DFT results

Within PET-MAD (a learned potential), O hopping along Si⁰-Si³⁺-O at a Si(111)/SiO2 interface, model A (entry 2: Si-Si 2.34 Å, Si-O-Si 122°) is found to have a net energy change on hopping of 4.44 eV and an energy barrier for the hop of 4.92 eV.

S diffusion along Si⁴⁺–O–Si⁴⁺ in a-SiO<sub>2</sub> (model A, crossing 28, ∠Si–O–Si = 140°) was studied in PET-MAD (a learned potential), where its net energy change on hopping equals 0.136 eV and its energy barrier for the hop equals 0.69 eV.